Simulation summary

Compound & Symmetry & Case & Method & Remark & Result & measured \\
\hline
orthorhombic GeSc$_2$Se$_2$Te$_2$ & Imm2 & - & GGA-PBE & doubtful: the gap is so narrow that the bands may be inverted & harmonic mean of the directional hole effective masses 0.207 m_e & - \\
tetragonal TiBrCl & P4/nmm & - & WC & - & harmonic mean of the directional hole effective masses 2.292 m_e; largest local magnetic moment (spin contribution) 1.694 Bohr magnetons & - \\
monoclinic Y$_6$ScInN$_8$ & P2/m & -0.5% biaxial strain in the (001) plane & PBE+rVV10L & - & harmonic mean of the directional hole effective masses 0.446 m_e & - \\
PbNbAsO6 & P312 & - & GGA-PBE & - & harmonic mean of the directional hole effective masses 0.629 m_e; Voigt–Reuss–Hill shear modulus 39.20 GPa; E$_{VRH}$ 103.9 GPa; elastic stiffness coefficient c$_{11}$ 213.1 GPa; elastic stiffness coefficient c$_{12}$ 119.9 GPa & - \\
monoclinic RbAgAu$_6$S$_4$ & Cm & - & GGA-PBE & - & harmonic mean of the directional hole effective masses 2.112 m_e & - \\
monoclinic Rb$_2$SrCaBr$_6$ & P2$_1$/c & - & GGA-PBE & doubtful & harmonic mean of the directional hole effective masses 1.524 m_e & - \\
vacancy-ordered double perovskite cesium hexachloroplumbate(IV) & Fm-3m & +1.5% uniaxial strain along [111] & PBE+D3(BJ) & doubtful & harmonic mean of the directional hole effective masses 2.145 m_e & - \\
trigonal ScIn$_2$BN$_4$ & P3m1 & - & r2SCAN+SOC & - & harmonic mean of the directional hole effective masses 0.461 m_e & - \\
InGa2AlO6 & R3 & -1.5% biaxial strain in the (0001) plane, other dimensions held & GGA-PBE & doubtful & harmonic mean of the directional hole effective masses 1.477 m_e & - \\
rhombohedral Tl$_6$SeO$_6$ & R-3 & - & GGA-PBE & - & harmonic mean of the directional hole effective masses 1.225 m_e & - \\
trigonal Mg$_2$PI & P3m1 & - & GGA-PBE & doubtful & harmonic mean of the directional hole effective masses 0.406 m_e & - \\
orthorhombic ZnGeP$_2$ (zinc germanium phosphide) & Pna2$_1$ & - & PBE+D3 & - & harmonic mean of the directional hole effective masses 0.224 m_e & ZnGeP2 (I-42d): hole mass = 0.5 m_e (260 to 430 K, transport) \\
MnGaS2I & P2/m & - & r²SCAN & - & harmonic mean of the directional hole effective masses 0.508 m_e; largest local magnetic moment (spin contribution) 4.338 Bohr magnetons & - \\
monoclinic ordered Hf$_{0.5}$Ti$_{0.5}$O$_2$ & P2$_1$/c & - & GGA-PBE & - & harmonic mean of the directional hole effective masses 2.842 m_e & - \\
Al3B4N7 & Cm & - & rVV10 & - & harmonic mean of the directional hole effective masses 1.368 m_e & - \\
monoclinic MgVAsO$_6$ & Cm & +1.5% uniaxial strain along [001], other dimensions held & GGA-PBEsol & doubtful & harmonic mean of the directional hole effective masses 4.962 m_e & - \\